{"formula": "neutral F atom interacting with a neutral Co atom in vacuum", "case": "state: lowest found, energy reference: free atoms", "xc": "scalar-relativistic PBE0", "remark": "not checked against measurements", "interaction potential at an internuclear distance of 0.4 Å [eV]": 951.0, "interaction potential at an internuclear distance of 0.45 Å [eV]": 658.1, "interaction potential at an internuclear distance of 0.5 Å [eV]": 463.7, "interaction potential at an internuclear distance of 0.6 Å [eV]": 244.6, "interaction potential at an internuclear distance of 0.7 Å [eV]": 138.9, "interaction potential at an internuclear distance of 0.8 Å [eV]": 82.49}